At the transition-state theory on RPBE//r²SCAN+rVV10 level, the reaction O-Co(C5H5)* + H2O → O-Co(OH)* + CpH (co-reactant's ligand exchange; following O-H* + CoCp2 → O-Co(C5H5)* + CpH; the grafted Co is bonded to one O and one OH of the surface) on OH-terminated α-cristobalite SiO$_{2}$(101), 4.9 single SiOH/nm² (1.63 nm² slab cell) (remark: r2SCAN+rVV10 missed its lab check on barriers; a spin crossing wasn't calculated; its electronic state is in doubt; the products lie above the transition state; the reference surface isn't in its lowest form; the reference surface relaxed to a lower form) shows a log k (base 10, s⁻¹) referenced to the adsorbed state, T = 100 °C of -2.7, a log k (base 10, s⁻¹) referenced to the adsorbed state, T = 200 °C of 0.7, a log k (base 10, s⁻¹) referenced to the adsorbed state, T = 300 °C of 2.9 and a log k (base 10, s⁻¹) referenced to the adsorbed state, T = 400 °C of 4.5. According to HSE06 (partly with r²SCAN force constants) + T-matrix and Boltzmann transport, Al$_{\mathrm{Ga}}$ in ZnInGaO$_{4}$ (No. 160) (modeled as ordered, uncharged defects at 1E20/cm³) (remark: the same calculation in r2SCAN missed its lab check; the real, disordered material conducts heat much less well) has an average phonon-defect relaxation rate 1/τ at 0.5 THz, force-constant change only of 0.00045 ns⁻¹, an average phonon-defect relaxation rate 1/τ at 1 THz, force-constant change only of 0.0069 ns⁻¹, an average phonon-defect relaxation rate 1/τ at 1.5 THz, force-constant change only of 0.037 ns⁻¹, an average phonon-defect relaxation rate 1/τ at 2 THz, force-constant change only of 0.15 ns⁻¹, an average phonon-defect relaxation rate 1/τ at 3 THz, force-constant change only of 4.4 ns⁻¹ and an average phonon-defect relaxation rate 1/τ at 4 THz, force-constant change only of 1.2 ns⁻¹.